Simulation summary

Calculations on a Pb atom occupying a Bi lattice site in cubic Bi$_{12}$SiO$_{20}$ (I23, No. 197) (at the allowed chemical potentials that minimize its formation energy) with r2SCAN with HSE06 band edges (remark: further charges may be stable) yield a formation energy with Fermi level at valence band top (charge +1) of 0.18 eV.
With r2SCAN with HSE06 band edges, we obtain for a Ca-on-Hf antisite in orthorhombic Ca$_2$HfO$_4$ (Pbam, No. 55) (at the allowed chemical potentials that minimize its formation energy) (remark: further charges may be stable) a formation energy with Fermi level at valence band top (charge -1) of 3.65 eV and a formation energy with Fermi level at valence band top (charge -2) of 5.30 eV.
Calculations on V on Zr's site in Ag2Zr(SeO3)2F2 (Cmce) (in equilibrium with the phases into which the crystal would decompose) with r2SCAN with HSE06 band edges yield a formation energy with Fermi level at valence band top (charge +1) of 0.96 eV, a formation energy with Fermi level at valence band top (charge 0) of 1.71 eV, a formation energy with Fermi level at valence band top (charge -1) of 3.29 eV, a formation energy with Fermi level at valence band top (charge -2) of 7.06 eV and a formation energy with Fermi level at valence band top (charge -3) of 11.59 eV.
Calculations on a Bi-on-Tb antisite in tetragonal TbBi$_2$O$_4$Br (P4/mmm, No. 123) (at the allowed chemical potentials that minimize its formation energy) with r2SCAN with HSE06 band edges (remark: further charges may be stable) yield a formation energy with Fermi level at valence band top (charge +1) of -0.51 eV and a formation energy with Fermi level at valence band top (charge 0) of 0.07 eV.